cubic ScZrRu2 [Fm-3m, No. 225] was studied in PET-OMAD-S (machine-learned potential), where its mean atomic volume equals 16.3 Å³/atom. trigonal Re3Se4Te2 [P-3m1, No. 164] was studied in HSE06, where its computed VBM–CBM gap equals 0.00 eV. trigonal Cd2B [P-3m1, No. 164] was studied in PBEsol (remark: doubtful), where its c-axis length equals 11.10 Å. orthorhombic LaAg2Pt3 [Cmmm, No. 65] (on the lattice of LaRh2Pt3) was studied in BEEF-vdW, where its D(E) averaged from about 0.2 eV below to about 0.2 eV above E_F equals 0.424 states/eV per atom. orthorhombic ruthenium diboride was studied in rev-vdW-DF2, where its D(E) averaged from about 0.2 eV below to about 0.2 eV above E_F equals 0.223 states/eV per atom. cubic YScZnNi [F-43m, No. 216] was studied in HSE06, where its D(E) averaged from about 0.2 eV below to about 0.2 eV above E_F equals 0.523 states/eV per atom and its ⟨v_F⟩ equals 5.310 10⁵ m/s. rhombohedral aluminum carbide (+1.5% biaxial strain in the (11-20) plane) was studied in DD-r²SCANH, where its computed minimum vertical band gap equals 3.041 eV. Within BLYP, tetragonal Mn3FeNi2 [P4/mmm, No. 123] (+1.5% biaxial strain in the (110) plane) (remark: doubtful: the cells may be in different spin or electronic states, so their differences needn't come from the stated change) is found to have a net magnetization of 2.02 Bohr magnetons per atom. Within PBEsol, orthorhombic bismuth oxysulfide (Bi2O2S) [Pnnm, No. 58] (at 8 GPa) is found to have a highest phonon frequency at q = 0 for the cell used in the calculation of 553.8 cm⁻¹. monoclinic AgPt2Si [C2/m, No. 12] (on the lattice of RhPt2Si) was studied in LDA, where its D(E) averaged from about 0.2 eV below to about 0.2 eV above E_F equals 0.276 states/eV per atom. Within PBEsol, trigonal In2Ga2PSb3 [P3m1, No. 156] is found to have an enthalpy of formation of -0.04 eV/atom. Within MACE-MPA-0 (machine-learned potential), Mg2Cd3S4Se [R3m] (-1.5% biaxial strain in the (10-10) plane) is found to have an E_strain of 2.542 meV/atom and an average in-plane normal stress (+ tensile, − compressive) of -1.046 GPa. trigonal KPtO6I [P312, No. 149] was studied in mTASK, where its computed minimum vertical band gap equals 3.086 eV. Within r²SCAN-L, cubic Sr2AgZn [Fm-3m, No. 225] is found to have a D(E) averaged from about 0.2 eV below to about 0.2 eV above E_F of 0.866 states/eV per atom and a ⟨v_F⟩ of 5.028 10⁵ m/s. cubic ScAgCuSi [F-43m, No. 216] was studied in PET-MAD-S 1.6 (machine-learned potential), where its elastic constant C11 equals 104.3 GPa, its elastic constant C12 equals 105.3 GPa and its elastic constant C44 equals 7.36 GPa. Within PBEsol, hexagonal CaPt3Al2 [P6/mmm, No. 191] is found to have a mean atomic volume of 17.4 Å³/atom. trigonal HfZrSe2Te2 [P3m1, No. 156] was studied in rVV10 (remark: without LO-TO splitting), where its highest phonon wavenumber at q = 0 (without LO–TO splitting) equals 228 cm⁻¹. Within HISS, hexagonal AuZn2Al6 [P-62m, No. 189] is found to have a mean atomic volume of 16.5 Å³/atom. rhombohedral PtCoO2 [R-3m, No. 166] (+1.5% biaxial strain in the (10-10) plane) was studied in r2SCAN, where its E_strain equals 8.084 meV/atom and its average in-plane normal stress (+ tensile, − compressive) equals 8.212 GPa. Rb2AsPS4 [P1] was studied in optPBE-vdW, where its effective mass of electrons equals 1.17 mₑ. tetragonal Ti3Zn [I4/mmm, No. 139] was studied in r2SCAN, where its enthalpy of formation equals -0.11 eV/atom. Within DSH, trigonal CaBi2O6 [P-31m, No. 162] is found to have a computed minimum vertical band gap of 4.288 eV. hexagonal Ca4Nb2S9 [P63/m, No. 176] was studied in r2SCAN, where its effective mass of electrons equals 0.84 mₑ. Within PBEsol, monoclinic Cu2ZnGeTe3S [Cm, No. 8] is found to have a frequency of the lowest Γ-point optical mode (negative values denote imaginary frequencies) of 54.93 cm⁻¹. rhombohedral Be2CdZn2S5 [R3m, No. 160] was studied in PBEsol, where its effective mass of electrons equals 0.23 mₑ. Within MACE-MPA-0 (machine-learned potential), monoclinic Hg4O2TeS [Cm, No. 8] is found to have a mean atomic volume of 23.9 Å³/atom. Within rMS-RPBEl, YAgOSe [P4/nmm] (remark: doubtful: it includes the strain energy of another functional's geometry) is found to have an enthalpy of formation of -1.89 eV/atom. Within r2SCAN, Co6Zn3Si2Ge [Cmmm] (+2% biaxial strain in the (001) plane) is found to have a distance from Co to its farthest first-shell neighbor of 2.845 Å and a strain component in the direction normal to (001) of -2.485 %. Within PBEsol, cubic ZrRuRhGa [F-43m, No. 216] (remark: without LO-TO splitting) is found to have a highest phonon wavenumber at q = 0 (without LO–TO splitting) of 215 cm⁻¹. orthorhombic Ba3SiO [Imma, No. 74] (at 3 GPa) was studied in PBEsol, where its mean atomic volume equals 27.7 Å³/atom. Within rVV10, monoclinic Fe5Ir [C2/m, No. 12] is found to have a net magnetization of 2.04 Bohr magnetons per atom. cubic MgTiNi2 [Fm-3m, No. 225] was studied in SCAN, where its mean atomic volume equals 13.2 Å³/atom.